Calculations on an O vacancy with 2 Al occupying the place of 2 neighboring Hf in the interfacial region of amorphous HfO2 on amorphous In2O3 (0.0 Å into the amorphous HfO2 from interface 1) with HSE06 (remark: one site in one model; the defect moves or rebonds away from this site; a nearby site is lower; a lower state of another sort isn't counted; this method missed its lab check) yield a +2/0 trap level above the valence band edge of amorphous In2O3 of 1.73 eV.